Simulation summary

Re3Al2Si4 (rhenium aluminum silicide) [No. 5]; r²SCAN; average Re-site bond length (10 nearest neighbors) 2.615 Å